At the r2SCAN meta-GGA level, tetragonal calcium rhodium aluminum silicide (CaRhAl₄Si₂) (P4/mmm, No. 123) shows a ΔEf of -0.57 eV atom⁻¹. According to r2SCAN meta-GGA, ZrTi3C4 (Cmmm) has a ΔEf of -0.93 eV atom⁻¹. According to r2SCAN meta-GGA, Zr2NiSi (P21/m) has a volume per atom of 17.5 A^3/atom. At the r2SCAN+rVV10 level, orthorhombic SrTh₃Bi₄ intermetallic (Cmmm, No. 65) shows a bulk modulus B0 of 64 GPa.